HSE06 on r²SCAN geometries run on non-crystalline InGaZnO₄, Zn atom (neighbours O at 1.87, 1.91, 1.94 and 2.09 Å; nearest metal Zn at 3.07 Å; 3.91 Å from the defect) at interstitial H (charge 0; as H on metal; nearest metals Zn at 1.7 Å, Ga at 2.4 Å, In at 2.7 Å, Zn at 2.8 Å and Ga at 2.9 Å) (remark: a learned potential made the glass; the structure isn't a minimum in HSE06; this form is never the stable one in HSE06) finished: net s spin on the atom (in its PAW sphere) = -0.001 electrons, net p spin on the atom (in its PAW sphere) = 0.003 electrons, net d spin on the atom (in its PAW sphere) = 0.005 electrons